DFT results

Ba8La in I4/mmm / r2SCAN / formation energy per atom: 0.11 eV per atom